First-principles data

SrTe2 (I4/mcm), (100) surface, 10.4 Å film by mBEEF -> calculated E_g^dir 1.634 eV
HfI₆Na₂ (R-3), nanosheet, 3-layer by r2SCAN+D3(BJ) -> calculated E_g^dir 2.760 eV
(100) ordered Hg₀.₄Zn₀.₆Se surface (Imm2), 8.2 Å thick layer by HISS -> calculated E_g^dir 2.388 eV
BaCaSn, film, in (001) orientation,, thickness of about 10 Å, with substitution of the outermost Ba by Sr by HISS -> calculated E_g^dir 0.801 eV